According to r2SCAN+rVV10, tetragonal Li2NaO4V in I-42m has a ρ_calc of 2.86 g/cc, an energy above the lowest-energy combination of other phases of 10 meV atom⁻¹ and a cohesive energy of the solid of 5.09 eV/atom.